Simulation summary

RhMo (P4/mmm, #123) was studied in PET-OMat-S (machine-learned potential), where its lowest optical phonon frequency at Γ (imaginary shown as negative) equals 145.1 cm⁻¹. AuPtRuV (Pmmm, #47) (+3% biaxial strain in the (100) plane, other dimensions held) was studied in r2SCAN (remark: doubtful), where its lowest optical phonon frequency at Γ (imaginary shown as negative) equals 72.06 cm⁻¹.